Computed values

| Formula | Space group | Method | Magnetic moment per atom [μB/atom] |
|---|---|---|---|
| cubic La2O3 | Ia-3 | r²SCAN | 0.00 |
| KNiO2 | I-42d, tetragonal | r2SCAN+U | 0.00 |
| NbGe2 | Fddd, orthorhombic | r²SCAN | 0.00 |
| L10 MnGa | - | r²SCAN | 0.00 |
| Y4ZrRuRhN | C2, monoclinic | r²SCAN | 0.00 |
| TiSn2O4 | P42/mbc, tetragonal | r²SCAN | 0.00 |
| ordered Na0.75Li0.25N3 | P422, tetragonal | r²SCAN | 0.00 |
| MgTe | P42/mnm | r2SCAN+rVV10 | 0.00 |
| LiBeP | P63mc, hexagonal | HSE | 0.00 |
| TaB2 | R-3m, rhombohedral | GGA-PBEsol | 0.00 |
| Y4C3 | I-43d, cubic | r²SCAN | 0.00 |
| InTaS2 | P-6m2, hexagonal | r²SCAN | 0.00 |
| LiB2C2 | P-3m1, trigonal | r²SCAN | 0.00 |
| CaMnB4 | Pbam | r²SCAN | 0.00 |
| TlBiTe2 | R-3m, rhombohedral | rev-vdW-DF2 | 0.00 |
| In3AsSe | R3m | r²SCAN | 0.00 |